Computed values

With r2SCAN, we obtain for KPbPdF6 (Imma) a mean atomic volume of 17.3 Å³ per atom.
Calculations on LaRh2As2 (I4/mmm) with r2SCAN yield an unscreened Drude plasma energy of 4.29 eV, a minimum principal-axis bare plasma energy ħω_p,min of 3.97 eV, a first (lowest) plasmon energy of 14.68 eV, a fraction of incident sunlight absorbed by an opaque specimen of 42 %, a VLT (10 nm film) of 29 % and a width of the photon-energy range with hyperbolic dispersion of 0.00 eV.
With HSE06, we obtain for C8H11FeO5 (P21/m) a calculated min. direct gap of 3.65 eV.
Calculations on Y3NiSe2 (Immm) with HSE06 yield a calculated band gap of 0.00 eV.
With r2SCAN, we obtain for NaPbB5O9 (P21/c) a hole mass 2° off the a-axis of 5.4 m_e, a m*_h,b of 10 m_e and a hole effective mass at 2 degrees from the direction perpendicular to the ab plane of 19 m_e.
Calculations on Ba2Fe2As4O11 (I4/mcm) with r2SCAN+U yield a basal-plane hole effective mass of 12 m_e and an effective mass of holes in the c direction of 0.81 m_e.
With r2SCAN, we obtain for LaY2Sn (P4/mmm) a DOS(E_F) of 0.92 per eV per atom.
With r2SCAN+rVV10 shifted to the HSE06 gap, we obtain for AgHBr3 (P-1) a static refractive index n(0) of 2.11, a high-frequency dielectric constant of 4.46, an index of refraction at 589 nm of 2.30, a birefringence in the long-wavelength limit of 0.627, a Δn(589 nm) of 0.953 and a threshold energy for direct absorption of 1 per micrometer of 2.36 eV.
Calculations on NaRhBr4 (C2/m) with HSE06 yield a calculated min. direct gap of 2.52 eV and a calculated band gap with SOC of 1.96 eV.
With r2SCAN+rVV10, we obtain for ZrSnSe3S (Pmn21) a principal component of the electric field gradient at the sulfur site of 5.42 ×10²¹ V/m², an EFG asymmetry parameter η at the S site of 0.17, a modulus of the sulfur nuclear quadrupole coupling e²Qq/h of 9.09 MHz and a highest pure quadrupole resonance frequency of sulfur of 4.57 MHz.
With r2SCAN, we obtain for Ag14AuAs (Amm2) a ρ × λ (worst axis) of 17.7 ×10⁻¹⁶ Ω m².
With r2SCAN+rVV10, we obtain for Cs2BiGaBr6 (I4/m) a principal component of the electric field gradient at the cesium site of -1.47 ×10²¹ V/m², an EFG asymmetry parameter η at the Cs site of 0.00, a modulus of the cesium nuclear quadrupole coupling e²Qq/h of 0.122 MHz, a highest pure quadrupole resonance frequency of cesium of 0.026 MHz, a principal component of the electric field gradient at the bismuth site of -0.39 ×10²¹ V/m² and an EFG asymmetry parameter η at the Bi site of 0.00.
With r2SCAN, we obtain for Ca2Mn7P4 (Pmn21) a ρ × λ (worst axis) of 66.8 ×10⁻¹⁶ Ω m².
With r2SCAN, we obtain for SrLaZn2 (P4/mmm) a CIE L* of 83, a CIE a* of -4, a b* value of 2 and a chroma (C*_ab) of 4.
With r2SCAN, we obtain for α-divanadium carbide an interband imaginary permittivity ε″ at 0.5 eV of 65, an interband imaginary permittivity ε″ at 0.75 eV of 57, an interband imaginary permittivity ε″ at 1 eV of 45, an interband imaginary permittivity ε″ at 1.25 eV of 35, an interband imaginary permittivity ε″ at 1.5 eV of 32 and an interband imaginary permittivity ε″ at 2 eV of 28.
With r2SCAN + spin-orbit coupling, we obtain for SnI4 (tin(IV) iodide) (P-43m) a valence-band spin splitting of 0.00 meV and a conduction-band spin splitting of 0.00 meV.
Calculations on C14H13N5OZn (P-1) with r2SCAN+rVV10 yield an average Bader charge of Zn of 1.36 e, an average Bader charge of C of 0.18 e, an average Bader charge of O of -1.27 e, an average Bader charge of N of -0.68 e and an average Bader charge of H of 0.06 e.
With r2SCAN, we obtain for ZrTiPd6 (P4/mmm) a ρ × λ (worst axis) of 69.6 ×10⁻¹⁶ Ω m².
Calculations on Ni6InSi (P4/mmm) with r2SCAN yield a closest Ni–Ni contact distance of 2.41 angstrom, a nearest-neighbour Ni–Si distance of 2.41 angstrom and a nearest-neighbour Ni–In distance of 2.55 angstrom.
Calculations on NaInTe2 (I4/mcm) with r2SCAN+rVV10 yield a basal-plane hole effective mass of 0.47 m_e and an effective mass of holes in the c direction of 1.7 m_e.
Calculations on Ba2Ge (Fm-3m) with r2SCAN yield a nearest-neighbour Ba–Ge distance of 3.47 angstrom.
With r2SCAN+U, we obtain for Cr2Ti7O17 (P-1) a 44 component of the elastic stiffness tensor in Voigt notation of 101 GPa, a 55 component of the elastic stiffness tensor in Voigt notation of 140 GPa, a 66 component of the elastic stiffness tensor in Voigt notation of 130 GPa, a 14 component of the elastic stiffness tensor in Voigt notation of -17.2 GPa, a 15 component of the elastic stiffness tensor in Voigt notation of 27.6 GPa and a 16 component of the elastic stiffness tensor in Voigt notation of 42.0 GPa.
With r2SCAN, we obtain for Zr4GeP (P4/mcc) an average interband contribution to Im(ε) in the 800–2500 nm range of 34.
With r2SCAN+rVV10, we obtain for In2Bi (Fmmm) an ε_1 at 633 nm of -33 and an imaginary dielectric function ε_2(633 nm) of 38.